Computed values

Compound & System & Functional & Remark & out-of-plane IR intensity per cell [km/mol] \\
\hline
Si(100)-(2×1)-H phase with all dimers doubly occupied as H–Si–Si–H & band of the twist of CH2 bonded to C and Si (mixed with the rock of CH3 bonded to C; the lower in wavenumber of 2 such; one mode per cell) at the reacting site after the step Si-H* + Si(nPr)(OMe)3 → Si-Si(nPr)(OMe)2* + MeOH, cell area 1.2 nm² & r²SCAN+rVV10 & not checked against measurements; this method's intensities are noisy on Si and Ge, and weak ones by twofold or more; the product may have lower forms & 5.2 \\